Formula & System & Functional & Remark & Mixing energy relative to isostructural AlN and GaN sheets [meV atom⁻¹] \\
\hline
ordered Al0.75Ga0.25N & 2D sheet & PET-OMat-S (machine-learned potential) & doubtful: the cell and its end members may not have kept one structure & 5.089 \\